Zr3Mo/a-HfSiO4 was studied in DFT-r2SCAN (remark: a learned potential made the glass; this method failed a lab check: effective work function on HfO₂), where its effective work function equals 3.946 eV.

Co3Os/a-ZrO2 was studied in DFT-r2SCAN (remark: a learned potential made the glass; this method failed a lab check: effective work function on HfO₂), where its effective work function equals 4.463 eV.